Computed values

adsorbed Re monomer on the clean (001) surface of beta-Mo2N
functional: rev-vdW-DF2
remark: the same calculation in r2SCAN+rVV10 missed its lab check on metal adatoms; functionals disagree on its spin; one such structure, met by chance
E_ad from the free atom, after surface incorporation or rearrangement: -6.186 eV

Si3N4(0001) (β phase, clean surface), band of the symmetric N-C stretch of CH3 bonded to N (mixed with the rock of CH3 bonded to N; Si-N stretch of N bonded to two C and Si; one mode per cell) at the reacting site after the step SiMe3(NMe2) → SiMe3* + NMe2*, 1.5 nm² cell
functional: PBEsol
remark: such values missed their lab check in r2SCAN+rVV10; the product may have lower forms
harmonic frequency: 996 cm-1

interstitial H near the interface of Hf0.5Zr0.5O2/SiO2 on Si(001), 1.3 Å into the amorphous SiO2 from interface 1, the upper (001) face of Si against SiO2, bonded to 1 Si at charge +1, bonded to 1 Si at charge -1, Fermi level at the VBM of Si, against H2 molecules
functional: HSE06
remark: one site in one model; its rebonding leaves an atom further out short of a bond; not checked against measurements
formation energy (q = 0): 1.21 eV

indium zinc oxide (amorphous, 5 In per 1 Zn), H atom (of a hydroxyl; nearest O at 0.994 and 1.79 Å; its O has Zn at 2.07 Å (which has 4 O), In at 2.14 Å (5 O)) at interstitial H (charge -1; as a hydroxyl; nearest metals Zn at 2.5 Å, In at 2.6 Å, In at 2.9 Å, In at 2.9 Å and In at 3.0 Å)
functional: LAK on r2SCAN geometries
remark: such values missed their lab check, which had only other elements; a learned potential made the glass; it may ionize in a larger cell; metals trap two of the electrons, and in HSE06 such forms are almost never as stable as charge +1
quadrupolar coupling C_Q(²H): 0.209 MHz
EFG tensor asymmetry: 0.09

rutile (TiO2), Co(Ti), charge +1, spin 1, about C1 symmetry, nucleus: O with 3 Ti at 1.94 to 1.98 Å, 2.83 Å from the atom with the most spin
functional: r2SCAN on HSE06 geometries
remark: this charge is never the stable one; in a test radical the isotropic part was over 25% off the all-electron value
a_iso(¹⁷O): -1.79 MHz
uniaxial hyperfine constant b of the oxygen-17 nucleus (A∥ = a + 2b): -1.55 MHz

H/Si(111) surface, H-covered everywhere but the reaction site, reaction F* + H* → HF(g) (recombinative desorption) at two neighbouring top atoms (Si-F and Si-H), 1.15 nm² cell
functional: r2SCAN+rVV10
difference in zero-point energy between the separated products and the reactant state (products minus reactant): -0.04 eV

bare Al(111) surface, ordered monolayer of the thiol C2H6S (R-SH → RS* + ½ H2, R = ethyl), 4.15 molecules per nm², 2 per cell
functional: rev-vdW-DF2
remark: not checked against measurements
Φ_bare: 4.23 eV

Al(CH3)3(a) → Al(CH3)2(a) + CH3(a) on chlorine-precovered molybdenum (321) at 7.2 Cl nm⁻², 1.11 nm² cell
functional: harmonic transition-state theory on RPBE//rev-vdW-DF2
remark: the layer rearranges into a higher form than its reference, and a lower one may exist; may be too fast, as any rise to the separated fragments isn't counted
log10 γ (reaction probability per gas-phase collision with the surface, no blocking by the layer, 300 °C): -20.5